Simulation summary

At the r²SCAN+rVV10 level, zirconium triiodide [P6_3/mcm, hexagonal] shows a Zr-4d N(E_F) per eV per Zr atom of 1.05 and an I-5p N(E_F) per eV per I atom of 0.090. At the r²SCAN level, LaNb7O19 [P321, trigonal] shows a m_n* parallel to the (001) plane of 2.2 m_e and an electron m* (∥ c) of 45 m_e. At the r²SCAN level, Y2Ag5Zn12 [R-3m, rhombohedral] shows an average atomic basin volume of yttrium from Bader analysis of 16.8 Å3, an average atomic basin volume of silver from Bader analysis of 18.3 Å3 and an average atomic basin volume of zinc from Bader analysis of 15.9 Å3. According to r²SCAN, ZrZn2Ga3 [Cmmm, orthorhombic] has a magnitude of the Zn quadrupole coupling constant of 3.89 MHz and a highest Zn NQR frequency of 1.06 MHz. At the r²SCAN level, Ti2Ni4Al3 [P-3m1, trigonal] shows a n(Ti 3d) per atom summed over filled states of 2.9, an occupied Ti 3d band center relative to the Fermi level of -2.49 eV, a n(Ni 3d) per atom summed over filled states of 8.9, an occupied Ni 3d band center relative to the Fermi level of -2.43 eV, a n(Al 3p) per atom summed over filled states of 2.6 and an occupied Al 3p band center relative to the Fermi level of -3.88 eV. At the r²SCAN level, YNbNi2Sn2 [Pmn2_1, orthorhombic] shows a n(Sn 5s) per atom summed over filled states of 1.3, an occupied Sn 5s band center relative to the valence band maximum of -7.61 eV, a n(Sn 5p) per atom summed over filled states of 3.1 and an occupied Sn 5p band center relative to the valence band maximum of -2.41 eV. According to r²SCAN+U, CoPtTaO6 [P4_2nm, tetragonal] has a calculated band-gap energy of 1.33 eV. At the r²SCAN+rVV10 level, BaGaBi2 [P4/mmm, tetragonal] shows a n(Ba 5p) per atom summed over filled states of 5.9, an occupied Ba 5p band center relative to the Fermi level of -13.62 eV, a n(Ga 4s) per atom summed over filled states of 1.8, an occupied Ga 4s band center relative to the Fermi level of -5.42 eV, a n(Ga 4p) per atom summed over filled states of 1.7 and a n(Bi 6s) per atom summed over filled states of 1.8. At the r²SCAN level, K2In2SnO6 [C2/m] shows an average atomic basin volume of potassium from Bader analysis of 19.1 Å3, an average atomic basin volume of indium from Bader analysis of 12.2 Å3, an average atomic basin volume of tin from Bader analysis of 10.4 Å3 and an average atomic basin volume of oxygen from Bader analysis of 15.5 Å3. According to r²SCAN, Mn3Pt4Au [Pmmm] has a modulus of rigidity of 80.7 GPa, an E-modulus of 212 GPa, a ν of 0.31, a theoretical density of 15.6 g cm⁻³, an incompressibility K of 186 GPa and an elastic anisotropy index Aᵁ of 0.54. According to r²SCAN+U, Y2NiGeO6 [P2_1/c, monoclinic] has a magnetization M of 0.00 μB/atom. According to r²SCAN+rVV10, Bi3MnSe6 [P2_1/m, monoclinic] has a calculated band-gap energy of 0.00 eV. According to r²SCAN+rVV10, LaMg8Sb6 [R-3, rhombohedral] has an interband ε_2 at 0.5 eV of 2.8, an interband ε_2 at 0.75 eV of 5.1, an interband ε_2 at 1 eV of 2.4, an interband ε_2 at 1.25 eV of 2.2, an interband ε_2 at 1.5 eV of 1.1 and an interband ε_2 at 2 eV of 2.9. According to r²SCAN+rVV10, RaVSe3 [Cmc2_1, orthorhombic] has a calculated direct gap E_g^dir of 0.18 eV and a calculated band gap in the presence of spin-orbit coupling of 0.09 eV. According to r²SCAN shifted to the HSE06 gap, La2AlRhO6 [Fm-3m, cubic] has a direct-transition absorption onset at α = 10 × 10⁴ cm⁻¹ of 4.70 eV, a linear absorption coefficient (direct transitions, 589 nm) of 0.00 per μm and a η_max of an ideal 0.5 μm thick solar cell (direct transitions only) of 0.1 %. According to r²SCAN, TaV2W3 [P4/mmm, tetragonal] (remark: metallic, and in good metals electrons carry most of the heat) has a K/G of 4.23, a longitudinal wave speed c_L of 4.72 km/s, a transverse speed of sound of 2.00 km/s, a v_m of 2.26 km/s, a T_D of 272 K and a κ_ph,min of 0.79 W m⁻¹ K⁻¹. At the r²SCAN+rVV10 level, Ba4N2HI [R-3m] shows a m* of holes parallel to the (001) plane of 1.7 m_e and a hole effective mass along c of 2.2 m_e. According to r²SCAN, Ca2Ga2GeO7 [P2_1, monoclinic] has an electron effective mass m_e* at 5° from c of 0.40 m_e, a conduction-band effective mass along b of 0.41 m_e and a conduction-band effective mass 5° off the bc-plane normal of 0.43 m_e. According to r²SCAN, KCo2In9 [P6/mmm, hexagonal] has a principal component of the electric field gradient at the potassium site of -0.19 ×10²¹ V/m², an asymmetry parameter of the electric field gradient at K of 0.00, a magnitude of the K quadrupole coupling constant of 0.276 MHz, a highest K NQR frequency of 0.138 MHz, a principal component of the electric field gradient at the cobalt site of 0.55 ×10²¹ V/m² and an asymmetry parameter of the electric field gradient at Co of 0.00. At the r²SCAN level, Ba4PdAu3 [Pmm2, orthorhombic] shows an interband ε_2 at 0.5 eV of 24, an interband ε_2 at 0.75 eV of 17, an interband ε_2 at 1 eV of 14, an interband ε_2 at 1.25 eV of 13, an interband ε_2 at 1.5 eV of 13 and an interband ε_2 at 2 eV of 8.4. At the r²SCAN+U level, ZnTi2(PO4)3 [R-3c, rhombohedral] shows a n(Zn 3d) per atom summed over filled states of 10, an occupied Zn 3d band center relative to the valence band maximum of -7.21 eV, a n(Ti 3d) per atom summed over filled states of 2.0, an occupied Ti 3d band center relative to the valence band maximum of -5.23 eV, a n(P 3p) per atom summed over filled states of 1.0 and an occupied P 3p band center relative to the valence band maximum of -7.97 eV. At the r²SCAN+rVV10 level, Tl2PuTe2O8 [P-1] shows a magnetization M of 0.00 μB/atom. At the r²SCAN level, CuAl [Cm] shows an unscreened intraband plasma energy of 5.35 eV, a smallest principal Drude plasma energy ħω_p of 4.89 eV, a lowest plasmon energy of 16.48 eV, a plasmonic figure of merit −ε′/ε″ at 633 nm of 0.27, a solar energy absorption of an opaque layer of 31 % and a visible transmittance T_vis at a film thickness of 10 nm of 10 %. According to r²SCAN, Ba4AgIn2 [I4/mmm, tetragonal] has a principal component of the electric field gradient at the barium site of -7.10 ×10²¹ V/m², an asymmetry parameter of the electric field gradient at Ba of 0.93, a magnitude of the Ba quadrupole coupling constant of 40.5 MHz, a highest Ba NQR frequency of 23.0 MHz, a principal component of the electric field gradient at the silver site of 3.45 ×10²¹ V/m² and an asymmetry parameter of the electric field gradient at Ag of 0.00. At the r²SCAN level, K2BC3N3 [Fdd2, orthorhombic] shows a ΔE_hull of 344 meV atom⁻¹, an energy of cohesion of 5.31 eV per atom and a theoretical density of 1.74 g cm⁻³. As measured, K2BC3N3 (orthorhombic) has a density of 1.749 g/cm³ (150 K, calculated from X-ray cell). According to r²SCAN, Ni5Ga3 [Cmmm] has an incompressibility of 188 GPa. At the r²SCAN level, Tl3WO7 [Cmcm, orthorhombic] shows an average atomic basin volume of thallium from Bader analysis of 17.5 Å3, an average atomic basin volume of tungsten from Bader analysis of 8.6 Å3 and an average atomic basin volume of oxygen from Bader analysis of 13.1 Å3. At the r²SCAN+U+rVV10 level, FrTiBr3 [C2/m] shows a ΔE_hull of 0.0 meV atom⁻¹, a theoretical density of 5.13 g cm⁻³ and a heat of formation with spin-orbit effects included of -1.733 eV per atom. According to r²SCAN+rVV10, K2PtS15 [Cc, monoclinic] has a calculated min. direct gap (incl. SOC) of 2.03 eV. According to r²SCAN, Y12MgFe6 [Im-3] has a formation enthalpy of 0.07 eV per atom. At the r²SCAN+U level, V2OF5 [P1] shows a K/G of 0.68, a longitudinal wave speed c_L of 4.93 km/s, a transverse speed of sound of 3.47 km/s, a v_m of 3.77 km/s, a T_D of 482 K and a κ_ph,min of 1.2 W m⁻¹ K⁻¹. At the r²SCAN level, KMnScS3 [Cmcm, orthorhombic] shows an electron m* (∥ c) of 0.94 m_e and an effective electron mass in the a direction of 1.7 m_e.